compound	space group	case	theory	remark	result
hexagonal palladium monotelluride	-	Bi_{Pd}, dopant: Bi, 4.17%	optB86b-vdW	doubtful	density of states within about 0.4 eV of the Fermi level 0.498 states/eV per atom
Ti2Pd3Te8Se2	P3m1, No. 156	Nb_{Ti} (next to 3 Se and 3 Te), 1 of 6 replaced	HSE06+D3(BJ)	-	density of states within about 0.4 eV of the Fermi level 0.432 states/eV per atom
Sc6PtBi2	P31m, No. 157	neutral Pt_{Bi}, 27 atoms per supercell	GGA-PBEsol	-	density of states within about 0.4 eV of the Fermi level 1.159 states/eV per atom
hexagonal magnesium diboride	-	Cu_{Mg}, dopant: Cu, 4.17%	HSE12	doubtful: the k-mesh, or the interpolation on it, may be too coarse	density of states within about 0.4 eV of the Fermi level 0.162 states/eV per atom
L12 TiAl3	Pm-3m	-	r²SCAN+D3(BJ)-ATM	-	density of states within about 0.4 eV of the Fermi level 0.509 states/eV per atom
Cu2Cr3SbS8	R-3m	Zn substituting for Cu, 1 in 4	LDA	-	density of states within about 0.4 eV of the Fermi level 0.354 states/eV per atom; spin polarisation near the Fermi level 57.47 %; net spin moment of the cell 16 μB; largest spin moment on one atom 2.628 μB
Pd2AuZn	P4/mmm, No. 123	-	HSE06	-	density of states within about 0.4 eV of the Fermi level 0.197 states/eV per atom
La4Sn3	I-43d, No. 220	-	GGA-PBEsol	-	density of states within about 0.4 eV of the Fermi level 0.705 states/eV per atom; shear modulus (Hill average) 27.94 GPa; Young's modulus (Hill average) 70.75 GPa; elastic constant C11 100.9 GPa; elastic constant C12 25.18 GPa; elastic constant C44 22.77 GPa